Relaxed structures from a DFT study of C on Si's site next to Cl on C's site in SiC (P63mc)

They can include metastable forms and reference structures, such as a clean host or a free molecule. Learned potentials proposed many of the starting structures, and made any amorphous part.

A periodic cell (C200ClSi199, charge +1), relaxed in HSE06:
400
Lattice="15.3638 0 0 -7.6819 13.3055 0 0 0 20.1123" pbc="T T T"
Si -4.612 7.99 0.001
Si 4.612 7.99 0.001
Si 7.682 7.985 0
Si -6.146 10.649 0.013
Si -3.075 10.647 0.003
Si 0 10.648 0
Si 3.075 10.647 0.003
Si 6.146 10.649 0.013
Si -4.615 13.302 0.01
Si -1.538 13.304 0.002
Si 1.538 13.304 0.002
Si 4.615 13.302 0.01
C 0 0.007 1.862
C 3.051 -0.001 1.913
C 6.139 0 1.891
C 9.225 0 1.891
C 12.313 -0.001 1.913
C 1.551 2.683 1.863
C 4.607 2.665 1.885
C 7.682 2.662 1.885
C 10.757 2.665 1.885
C 13.813 2.683 1.863
C -3.078 5.332 1.882
C 0 5.334 1.886
C 3.078 5.332 1.882
C 6.147 5.324 1.884
C 9.217 5.324 1.884
C -1.539 7.991 1.885
C 1.539 7.991 1.885
C 4.616 7.992 1.887
C 7.682 7.982 1.882
C 10.748 7.992 1.887
C -3.08 10.648 1.89
C 0 10.648 1.887
C 3.08 10.648 1.89
C -6.156 10.661 1.904
C 6.156 10.661 1.904
Si 0 1.79 2.193
Si 3.083 1.774 2.508
Si 6.147 1.773 2.512
Si 9.216 1.773 2.512
Si 12.28 1.774 2.508
Si 4.615 4.442 2.512
Si 7.682 4.436 2.514
Si 10.749 4.442 2.512
Si -1.543 4.464 2.496
Si 1.543 4.464 2.496
Si -3.08 7.113 2.512
Si 0 7.117 2.513
Si 3.08 7.113 2.512
Si 6.148 7.099 2.517
Si 9.216 7.099 2.517
Si 7.682 9.749 2.528
Si -4.62 9.766 2.532
Si -1.54 9.767 2.517
Si 1.54 9.767 2.517
Si 4.62 9.766 2.532
Si -3.084 12.417 2.522
Si 0 12.42 2.517
Si 3.084 12.417 2.522
Si -6.179 12.426 2.576
Si 6.179 12.426 2.576
Cl 0 1.723 4.43
C 3.083 1.784 4.407
C 6.149 1.77 4.404
C 9.215 1.77 4.404
C 12.281 1.784 4.407
C 4.612 4.439 4.407
C 7.682 4.43 4.407
C 10.752 4.439 4.407
C -1.546 4.482 4.396
C 1.545 4.482 4.396
C -3.08 7.119 4.404
C 0 7.114 4.405
C 3.079 7.119 4.404
C 6.145 7.09 4.408
C 9.218 7.09 4.408
C 7.682 9.721 4.405
C -4.629 9.765 4.418
C -1.542 9.772 4.408
C 1.542 9.772 4.408
C 4.629 9.765 4.418
C -3.122 12.425 4.41
C 0 12.423 4.408
C 3.122 12.425 4.41
C -6.304 12.437 4.5
C 6.304 12.437 4.5
Si 4.644 2.669 5.035
Si 7.682 2.659 5.031
Si 10.72 2.669 5.035
Si 6.152 5.326 5.032
Si 9.212 5.326 5.032
Si 0 5.359 5.039
Si 3.106 5.369 5.034
Si 12.257 5.369 5.034
Si -1.542 8.002 5.03
Si 1.542 8.002 5.03
Si 4.623 8 5.032
Si 7.682 7.972 5.033
Si 10.741 8 5.032
Si -3.096 10.644 5.032
Si 3.096 10.644 5.032
Si 0 10.65 5.03
Si -4.686 13.291 5.047
Si -1.555 13.3 5.031
Si 1.555 13.3 5.031
Si 4.685 13.291 5.048
Si 1.802 2.842 5.132
Si 13.562 2.842 5.132
Si 6.204 10.654 5.069
Si 9.159 10.654 5.069
C 7.682 12.548 5.306
C 7.682 13.231 6.751
C 1.545 2.669 6.922
C 4.613 2.659 6.916
C 7.682 2.656 6.914
C 10.75 2.659 6.916
C 13.819 2.669 6.922
C 0 5.33 6.912
C 3.076 5.325 6.916
C 6.146 5.316 6.917
C 9.218 5.316 6.917
C 12.287 5.325 6.916
C -1.538 7.987 6.914
C 1.537 7.987 6.914
C 4.609 7.976 6.918
C 7.682 7.972 6.92
C 10.755 7.976 6.918
C -6.129 10.613 6.938
C -3.072 10.643 6.916
C 0 10.646 6.915
C 3.072 10.643 6.916
C 6.129 10.613 6.938
C -4.613 13.299 6.915
C -1.541 13.303 6.913
C 1.541 13.303 6.913
C 4.613 13.299 6.915
Si 1.506 0.844 7.485
Si 13.858 0.843 7.485
Si 4.605 0.881 7.544
Si 7.682 0.881 7.542
Si 10.758 0.881 7.544
Si 6.152 3.546 7.55
Si 9.212 3.546 7.55
Si 0 3.566 7.544
Si -1.541 6.22 7.548
Si 1.541 6.22 7.548
Si 4.616 6.212 7.55
Si 7.682 6.205 7.549
Si 10.748 6.212 7.55
Si -3.078 8.871 7.546
Si 0 8.874 7.545
Si 3.078 8.871 7.546
Si -4.613 11.514 7.548
Si -1.538 11.528 7.544
Si 1.538 11.528 7.544
Si 4.613 11.514 7.548
Si 7.682 11.504 7.484
Si 3.1 3.56 7.569
Si 12.264 3.56 7.569
Si 6.144 8.857 7.555
Si 9.22 8.857 7.555
C 1.518 0.873 9.391
C 4.605 0.884 9.432
C 7.682 0.882 9.433
C 10.758 0.884 9.432
C 13.846 0.873 9.391
C 0 3.547 9.422
C 3.073 3.544 9.442
C 6.145 3.543 9.437
C 9.218 3.543 9.437
C 12.291 3.544 9.442
C -1.537 6.207 9.435
C 1.537 6.207 9.435
C 4.609 6.203 9.438
C 7.682 6.201 9.439
C 10.755 6.203 9.438
C -3.074 8.867 9.436
C 0 8.868 9.435
C 3.074 8.867 9.436
C 6.146 8.857 9.443
C 9.218 8.857 9.443
C -4.61 11.525 9.436
C -1.537 11.528 9.434
C 1.537 11.528 9.434
C 4.609 11.525 9.436
C 7.682 11.515 9.416
Si 1.531 2.645 10.04
Si 13.833 2.645 10.04
Si 6.153 10.638 10.05
Si 9.211 10.638 10.05
Si -4.618 13.299 10.04
Si 4.618 13.299 10.04
Si 7.682 13.28 10.038
Si 4.612 2.654 10.06
Si 7.682 2.655 10.059
Si 10.751 2.654 10.06
Si -3.073 5.322 10.062
Si 0 5.322 10.055
Si 3.073 5.322 10.062
Si 6.146 5.318 10.061
Si 9.217 5.318 10.061
Si -1.537 7.984 10.058
Si 1.537 7.984 10.058
Si 4.61 7.979 10.061
Si 7.682 7.976 10.063
Si 10.754 7.979 10.061
Si -3.075 10.642 10.057
Si 0 10.643 10.057
Si 3.074 10.642 10.057
Si -1.538 13.301 10.055
Si 1.538 13.301 10.055
C 3.068 -0.001 11.93
C 12.296 -0.001 11.93
C 1.535 2.653 11.928
C 4.609 2.658 11.943
C 7.682 2.658 11.943
C 10.755 2.658 11.943
C 13.829 2.653 11.928
C -3.072 5.319 11.943
C 0 5.318 11.938
C 3.072 5.319 11.943
C 6.145 5.319 11.945
C 9.219 5.319 11.945
C -1.536 7.981 11.942
C 1.536 7.981 11.942
C 4.608 7.979 11.946
C 7.682 7.978 11.948
C 10.756 7.979 11.946
C -3.073 10.642 11.942
C 0 10.643 11.942
C 3.073 10.642 11.942
C 6.145 10.639 11.94
C 9.218 10.639 11.94
C -1.537 13.303 11.94
C 1.537 13.303 11.94
C 7.682 13.299 11.929
Si 0 1.765 12.56
Si 3.071 1.769 12.564
Si 6.146 1.77 12.571
Si 9.218 1.77 12.571
Si 12.292 1.769 12.564
Si -1.536 4.429 12.564
Si 1.536 4.429 12.564
Si 4.609 4.432 12.572
Si 7.682 4.432 12.573
Si 10.754 4.432 12.572
Si -3.072 7.095 12.572
Si 0 7.095 12.569
Si 3.072 7.095 12.572
Si 6.145 7.094 12.574
Si 9.218 7.094 12.574
Si -4.61 9.755 12.57
Si -1.537 9.757 12.571
Si 1.537 9.757 12.571
Si 4.61 9.755 12.57
Si 7.682 9.754 12.57
Si -6.147 12.413 12.563
Si -3.076 12.417 12.565
Si 0 12.417 12.57
Si 3.075 12.417 12.565
Si 6.147 12.413 12.563
C 0 1.772 14.455
C 3.072 1.772 14.458
C 6.146 1.772 14.462
C 9.218 1.772 14.463
C 12.292 1.772 14.458
C -1.536 4.433 14.457
C 1.536 4.433 14.457
C 4.609 4.433 14.463
C 7.682 4.433 14.464
C 10.755 4.433 14.463
C -3.072 7.096 14.463
C 0 7.096 14.461
C 3.072 7.096 14.463
C 6.145 7.095 14.466
C 9.218 7.095 14.466
C -4.609 9.756 14.463
C -1.537 9.757 14.463
C 1.536 9.758 14.463
C 4.609 9.756 14.463
C 7.682 9.756 14.463
C -6.146 12.417 14.458
C -3.074 12.418 14.459
C 0 12.418 14.463
C 3.074 12.418 14.459
C 6.146 12.417 14.458
Si 6.145 -0.001 15.083
Si 9.219 -0.001 15.083
Si -1.536 2.659 15.074
Si 1.536 2.659 15.074
Si 4.609 2.659 15.08
Si 7.682 2.659 15.083
Si 10.754 2.659 15.08
Si -3.073 5.322 15.079
Si 0 5.322 15.076
Si 3.073 5.322 15.079
Si 6.146 5.321 15.083
Si 9.218 5.321 15.083
Si -4.61 7.983 15.084
Si -1.537 7.984 15.082
Si 1.536 7.984 15.082
Si 4.61 7.983 15.084
Si 7.682 7.983 15.085
Si -6.145 10.643 15.08
Si -3.074 10.644 15.082
Si 0 10.645 15.084
Si 3.074 10.644 15.082
Si 6.145 10.643 15.08
Si -4.61 13.303 15.078
Si 4.609 13.303 15.078
Si 7.682 13.303 15.075
C 0 0 16.966
C 3.073 0 16.967
C 6.144 0 16.972
C 9.219 0 16.972
C 12.291 0 16.967
C -1.538 2.663 16.965
C 1.537 2.663 16.965
C 4.61 2.659 16.968
C 7.682 2.66 16.971
C 10.754 2.659 16.969
C -3.073 5.325 16.966
C 0 5.326 16.965
C 3.073 5.325 16.966
C 6.146 5.322 16.97
C 9.218 5.322 16.97
C -4.61 7.986 16.971
C -1.537 7.986 16.97
C 1.537 7.986 16.97
C 4.61 7.986 16.971
C 7.682 7.985 16.973
C -6.145 10.646 16.969
C -3.074 10.647 16.971
C 0 10.646 16.971
C 3.074 10.647 16.971
C 6.145 10.646 16.969
Si 1.539 0.886 17.585
Si 4.608 0.886 17.599
Si 7.682 0.886 17.599
Si 10.756 0.886 17.599
Si 13.825 0.886 17.585
Si 6.147 3.548 17.596
Si 9.217 3.548 17.596
Si 0 3.553 17.581
Si 3.078 3.553 17.584
Si 12.286 3.553 17.584
Si -1.537 6.213 17.592
Si 1.537 6.213 17.592
Si 4.611 6.213 17.595
Si 7.682 6.21 17.597
Si 10.753 6.213 17.595
Si -3.074 8.873 17.598
Si 0 8.873 17.597
Si 3.074 8.873 17.598
Si 6.146 8.873 17.601
Si 9.218 8.873 17.601
Si -4.61 11.532 17.6
Si -1.537 11.532 17.599
Si 1.537 11.532 17.599
Si 4.61 11.532 17.6
Si 7.682 11.528 17.591
C 1.537 0.891 19.484
C 4.604 0.886 19.498
C 7.682 0.886 19.494
C 10.76 0.886 19.498
C 13.827 0.891 19.484
C 6.146 3.549 19.49
C 9.217 3.549 19.49
C 0 3.556 19.48
C 3.083 3.558 19.48
C 12.281 3.558 19.48
C -1.538 6.214 19.489
C 1.538 6.214 19.489
C 4.612 6.215 19.489
C 7.682 6.211 19.489
C 10.751 6.215 19.489
C -3.075 8.874 19.491
C 0 8.874 19.491
C 3.075 8.874 19.491
C 6.147 8.878 19.496
C 9.217 8.878 19.496
C -4.613 11.535 19.497
C -1.538 11.532 19.493
C 1.538 11.532 19.493
C 4.613 11.535 19.497
C 7.682 11.527 19.486
Si 1.552 2.675 20.06
Si 4.614 2.662 20.107
Si 7.682 2.661 20.109
Si 10.75 2.662 20.107
Si 13.811 2.675 20.06
Si -3.078 5.334 20.103
Si 0 5.334 20.101
Si 3.078 5.334 20.103
Si 6.147 5.325 20.109
Si 9.216 5.325 20.109
Si -1.538 7.991 20.109
Si 1.538 7.991 20.109
Si 7.682 13.292 20.07

A periodic cell (C200ClSi199, charge +3), relaxed in DD-r2SCAN (15.1% exact exchange):
400
Lattice="15.3472 0 0 -7.6736 13.291 0 0 0 20.0951" pbc="T T T"
Si 9.207 0 0
Si 12.278 0 0
Si -1.535 2.657 -0.001
Si 7.672 2.657 -0.001
Si 10.742 2.657 0.001
Si -3.07 5.315 -0.001
Si 0 5.316 0
Si 3.069 5.317 0.001
Si 6.138 5.316 0
Si 9.208 5.315 -0.001
Si 1.535 7.976 0
Si 4.603 7.976 0
Si 3.069 10.634 0.001
C -0.001 0 1.882
C 3.069 -0.001 1.88
C 6.139 0 1.881
C 9.206 -0.001 1.888
C 12.279 -0.001 1.888
C -1.534 2.655 1.886
C 1.533 2.656 1.884
C 4.604 2.656 1.883
C 7.672 2.655 1.886
C 10.742 2.656 1.886
C 0 5.313 1.886
C 3.069 5.314 1.888
C 6.137 5.313 1.886
C 9.207 5.313 1.884
C 12.277 5.313 1.884
C -1.535 7.97 1.88
C 1.534 7.974 1.886
C 4.603 7.974 1.886
C 7.672 7.97 1.88
C 10.742 7.97 1.877
C -3.068 10.63 1.878
C 0.001 10.635 1.883
C 3.069 10.634 1.887
C 6.137 10.635 1.883
C 9.206 10.63 1.878
Si 0 1.771 2.51
Si 3.069 1.776 2.497
Si 6.138 1.771 2.51
Si 9.208 1.771 2.512
Si 12.277 1.771 2.512
Si -1.535 4.427 2.509
Si 1.535 4.428 2.511
Si 4.603 4.428 2.511
Si 7.672 4.427 2.509
Si 10.742 4.427 2.509
Si -3.069 7.083 2.504
Si 0.002 7.084 2.507
Si 3.069 7.088 2.51
Si 6.136 7.084 2.507
Si 9.207 7.083 2.504
Si -4.605 9.739 2.489
Si -1.528 9.74 2.493
Si 1.536 9.746 2.509
Si 4.602 9.746 2.509
Si 7.666 9.74 2.493
Si -6.143 12.404 2.492
Si -3.066 12.404 2.492
Si -0.002 12.406 2.512
Si 3.069 12.405 2.513
Si 6.14 12.406 2.512
C 0.004 1.768 4.411
C 3.069 1.776 4.396
C 6.134 1.768 4.411
C 9.206 1.77 4.406
C 12.279 1.77 4.406
C -1.533 4.425 4.404
C 1.536 4.423 4.409
C 4.601 4.423 4.409
C 7.671 4.425 4.404
C 10.743 4.426 4.403
C -3.069 7.083 4.4
C 0.004 7.081 4.401
C 3.069 7.086 4.403
C 6.134 7.081 4.401
C 9.206 7.083 4.4
C -4.605 9.737 4.388
C -1.522 9.733 4.388
C 1.535 9.746 4.404
C 4.603 9.746 4.404
C 7.66 9.733 4.388
C -6.141 12.399 4.393
C -3.068 12.399 4.393
C -0.009 12.406 4.416
C 3.069 12.406 4.409
C 6.147 12.406 4.416
Si 0.008 0.004 5.029
Si 3.069 0.01 4.959
Si 6.13 0.004 5.029
Si 9.207 0.002 5.025
Si 12.278 0.002 5.025
Si 1.535 2.655 5.025
Si 4.603 2.655 5.025
Si 7.674 2.655 5.021
Si 10.743 2.655 5.02
Si 13.812 2.655 5.021
Si 0.002 5.31 5.019
Si 3.069 5.316 5.02
Si 6.136 5.31 5.019
Si 9.207 5.308 5.017
Si 12.278 5.308 5.017
Si -1.529 7.96 5.01
Si 1.536 7.972 5.018
Si 4.602 7.972 5.018
Si 7.667 7.96 5.01
Si 10.743 7.96 5.008
Si -3.049 10.612 4.957
Si 0.005 10.63 5.015
Si 3.069 10.633 5.019
Si 6.133 10.63 5.015
Si 9.187 10.612 4.957
C 9.2 0 6.916
C 12.286 0 6.916
C 1.548 2.645 6.929
C 4.59 2.645 6.929
C -1.529 2.652 6.911
C 7.667 2.652 6.911
C 10.743 2.653 6.909
C 0.006 5.306 6.909
C 3.069 5.319 6.909
C 6.132 5.306 6.909
C 9.206 5.307 6.907
C 12.279 5.307 6.907
C -1.529 7.963 6.903
C 1.535 7.974 6.907
C 4.603 7.974 6.907
C 7.667 7.963 6.903
C 10.743 7.962 6.908
C -3.051 10.607 6.874
C -0.004 10.63 6.908
C 3.069 10.632 6.908
C 6.142 10.63 6.908
C 9.189 10.607 6.874
C -4.605 13.278 6.875
C 0.03 0.003 6.95
C 6.108 0.003 6.95
Si -4.605 11.489 7.163
Si 7.664 0.888 7.543
Si 10.743 0.885 7.537
Si 13.821 0.887 7.543
Si 0.004 3.535 7.534
Si 6.134 3.535 7.534
Si 9.207 3.535 7.534
Si 12.278 3.535 7.534
Si 3.069 3.561 7.54
Si -1.53 6.184 7.529
Si 1.535 6.203 7.534
Si 4.603 6.203 7.534
Si 7.668 6.184 7.529
Si 10.743 6.181 7.531
Si -3.061 8.826 7.512
Si 9.199 8.826 7.512
Si 0.004 8.854 7.53
Si 3.069 8.86 7.534
Si 6.134 8.854 7.53
Si -1.526 11.515 7.522
Si 1.537 11.52 7.531
Si 4.601 11.52 7.531
Si 7.664 11.515 7.522
Si 1.583 0.885 7.563
Si 4.555 0.885 7.563
C 7.62 0.88 9.433
C 10.743 0.882 9.429
C 13.865 0.879 9.433
C 0.014 3.521 9.428
C 6.124 3.521 9.428
C 9.203 3.53 9.427
C 12.283 3.53 9.427
C 3.069 3.577 9.435
C -1.525 6.171 9.423
C 1.532 6.208 9.428
C 4.606 6.208 9.428
C 7.663 6.171 9.423
C 10.743 6.185 9.424
C -3.052 8.808 9.417
C 9.19 8.808 9.417
C 0 8.859 9.426
C 3.069 8.864 9.427
C 6.138 8.859 9.426
Cl -4.605 11.462 9.393
C -1.532 11.516 9.426
C 1.539 11.523 9.424
C 4.599 11.523 9.424
C 7.67 11.516 9.426
C 1.758 0.842 9.544
C 4.38 0.842 9.544
Si 0.052 0.002 10.089
Si 6.086 0.003 10.089
Si 9.196 0.001 10.054
Si 12.289 0.001 10.054
Si -1.53 2.653 10.057
Si 1.558 2.718 10.084
Si 4.58 2.718 10.084
Si 7.668 2.653 10.057
Si 10.743 2.652 10.052
Si 0.013 5.307 10.054
Si 3.069 5.348 10.057
Si 6.125 5.307 10.054
Si 9.205 5.297 10.052
Si 12.28 5.297 10.052
Si -1.498 7.92 10.053
Si 7.636 7.92 10.053
Si 10.743 7.935 10.06
Si 1.541 7.976 10.053
Si 4.597 7.976 10.053
Si 0.043 10.626 10.055
Si 3.069 10.634 10.052
Si 6.095 10.626 10.055
C 3.069 0.513 10.237
Si -2.792 10.44 10.154
Si 8.93 10.439 10.154
C 3.069 0.086 11.701
C 6.147 0.012 11.939
C 9.206 0.004 11.932
C 12.279 0.004 11.932
C 15.338 0.012 11.939
C -1.535 2.663 11.934
C 1.529 2.686 11.944
C 4.609 2.686 11.944
C 7.673 2.663 11.934
C 10.742 2.659 11.933
C -3.07 5.316 11.931
C -0.002 5.323 11.934
C 3.069 5.329 11.938
C 6.14 5.323 11.934
C 9.208 5.316 11.931
C -1.534 7.975 11.933
C 1.534 7.981 11.934
C 4.603 7.981 11.934
C 7.672 7.975 11.933
C 10.742 7.97 11.93
C -6.14 10.635 11.937
C -3.07 10.635 11.937
C 0.002 10.637 11.933
C 3.069 10.638 11.932
C 6.136 10.637 11.933
Si -6.146 12.447 12.508
Si -3.064 12.447 12.508
Si -0.009 1.792 12.574
Si 3.069 1.848 12.569
Si 6.147 1.792 12.574
Si 9.21 1.777 12.568
Si 12.275 1.777 12.568
Si -1.536 4.435 12.569
Si 7.674 4.435 12.569
Si 10.742 4.429 12.567
Si 1.531 4.46 12.58
Si 4.607 4.46 12.58
Si -3.066 7.08 12.57
Si 0.006 7.091 12.572
Si 3.069 7.099 12.572
Si 6.132 7.091 12.572
Si 9.204 7.08 12.57
Si -4.605 9.724 12.569
Si -1.504 9.735 12.596
Si 1.542 9.749 12.571
Si 4.595 9.749 12.571
Si 7.642 9.735 12.596
Si 0.011 12.409 12.572
Si 3.069 12.41 12.565
Si 6.127 12.409 12.572
C -0.001 1.78 14.45
C 3.069 1.774 14.437
C 6.138 1.78 14.45
C -4.605 9.748 14.439
C -6.12 12.42 14.4
C -3.089 12.42 14.4
C 9.207 1.776 14.452
C 12.277 1.776 14.452
C -1.535 4.435 14.453
C 1.535 4.44 14.458
C 4.603 4.44 14.458
C 7.672 4.435 14.453
C 10.742 4.433 14.452
C -3.07 7.091 14.451
C 0 7.093 14.454
C 3.069 7.096 14.456
C 6.138 7.093 14.454
C 9.207 7.091 14.451
C -1.535 9.752 14.459
C 1.534 9.752 14.454
C 4.603 9.752 14.454
C 7.672 9.752 14.459
C -0.003 12.409 14.45
C 3.069 12.409 14.45
C 6.141 12.409 14.45
Si 0.003 0.007 15.061
Si 3.069 0.008 15.065
Si 6.135 0.007 15.061
Si 9.209 0.005 15.078
Si 12.276 0.005 15.078
Si -1.539 2.664 15.079
Si 1.529 2.668 15.076
Si 4.609 2.668 15.076
Si 7.677 2.664 15.079
Si 10.742 2.661 15.078
Si -3.071 5.317 15.078
Si -0.003 5.322 15.082
Si 3.069 5.326 15.085
Si 6.14 5.322 15.082
Si 9.208 5.317 15.078
Si -1.535 7.973 15.082
Si 1.535 7.98 15.082
Si 4.603 7.98 15.082
Si 7.673 7.973 15.082
Si 10.742 7.972 15.076
Si -6.135 10.643 15.061
Si -3.075 10.643 15.061
Si 0.005 10.639 15.083
Si 3.069 10.639 15.079
Si 6.133 10.639 15.083
C 0.005 0.001 16.943
C 3.069 0.004 16.942
C 6.133 0.001 16.942
C -6.138 10.641 16.94
C -3.071 10.641 16.94
C 9.207 0.002 16.956
C 12.277 0.002 16.956
C -1.535 2.66 16.956
C 1.536 2.661 16.952
C 4.601 2.661 16.952
C 7.672 2.66 16.956
C 10.742 2.66 16.958
C -3.07 5.318 16.957
C -0.001 5.32 16.959
C 3.069 5.321 16.961
C 6.138 5.32 16.959
C 9.208 5.318 16.957
C -4.605 7.978 16.952
C -1.535 7.977 16.957
C 1.534 7.978 16.959
C 4.604 7.978 16.959
C 7.673 7.977 16.957
C 0 10.636 16.957
C 3.069 10.636 16.958
C 6.138 10.636 16.957
Si 1.534 0.889 17.58
Si 4.603 0.889 17.579
Si 7.672 0.888 17.581
Si 10.742 0.888 17.588
Si 13.813 0.888 17.581
Si -0.001 3.547 17.586
Si 3.069 3.549 17.587
Si 6.139 3.547 17.586
Si 9.208 3.545 17.588
Si 12.277 3.545 17.588
Si -1.536 6.203 17.588
Si 1.534 6.206 17.59
Si 4.604 6.206 17.59
Si 7.674 6.203 17.588
Si 10.742 6.203 17.585
Si -3.07 8.865 17.579
Si 0 8.863 17.588
Si 3.069 8.864 17.589
Si 6.137 8.863 17.588
Si 9.208 8.865 17.579
Si -4.605 11.524 17.576
Si -1.535 11.523 17.58
Si 1.535 11.522 17.588
Si 4.602 11.522 17.588
Si 7.673 11.522 17.58
C 1.534 0.887 19.469
C 4.603 0.887 19.469
C 7.672 0.886 19.471
C 10.742 0.886 19.477
C 13.813 0.886 19.471
C 0 3.544 19.474
C 3.069 3.545 19.475
C 6.138 3.544 19.474
C 9.207 3.543 19.476
C 12.277 3.543 19.476
C -1.535 6.202 19.475
C 1.534 6.204 19.478
C 4.603 6.204 19.478
C 7.673 6.202 19.475
C 10.742 6.202 19.473
C -3.07 8.863 19.467
C -0.001 8.862 19.475
C 3.069 8.862 19.477
C 6.138 8.862 19.475
C 9.208 8.863 19.467
C -4.605 11.52 19.466
C -1.536 11.52 19.469
C 1.535 11.52 19.475
C 4.603 11.52 19.475
C 7.673 11.52 19.469
Si -0.001 0.001 20.089
Si 3.069 0.001 20.085
Si 6.139 0.001 20.089
Si 1.534 2.659 20.091
Si 4.604 2.659 20.091
Si -4.605 7.974 20.086
Si -1.535 7.974 20.089
Si 7.673 7.974 20.089
Si -6.14 10.633 20.084
Si -3.069 10.633 20.084
Si 0.001 10.635 20.091
Si 6.137 10.635 20.091
